Q: What does r2SCAN+rVV10//rev-vdW-DF2 give for the reaction Ru(chd)(CO)* → Ru(CO)* + chd* on Ru(0001) (chd: 1,3-cyclohexadiene) (remark: this method puts whole depositions too far uphill)?
A: The energy of reaction with all species adsorbed separately is 0.14 eV.

Task: estimate the rev-vdW-DF2 result for the bond scission of adsorbed CHCHCHCH(C)O that gives CHCCHCH(C)O* and H* on molybdenum (111) (remark: not checked against measurements).
Answer: energy of reaction with all species adsorbed separately 0.03 eV